First-principles data

rev-vdW-DF2 predicts that cubic Nb₃Bi (Pm3̄n, No. 223) has a density of states N(E) averaged over approximately EF ± 0.4 eV of 0.708 states/eV per atom and a highest Gamma-point phonon wavenumber of the calculated cell of 203.2 cm^-1.
HISS predicts that cubic Cd₂Si (Fm3̄m, No. 225) has a polycrystalline Poisson's ratio ν (Hill average) of 0.308, a longitudinal sound velocity vl (polycrystalline) of 3.996 km/s, a transverse acoustic velocity vT in polycrystalline form of 2.103 km/s and an elastic-constant Debye temperature TD of 250.0 K.